* Ti_Si defect near the polar-face SiO2/4H-SiC interface, interface 2: SiO2 on C-face 4H-SiC(000-1), depth in SiC: 1.3 Å, nearest neighbors of site: 4 C: HISS (remark: one site in one model; one charge is only metastable; includes a wider rearrangement of the stack) transition level above valence band of 4H-SiC (+2/+1) -1.10 eV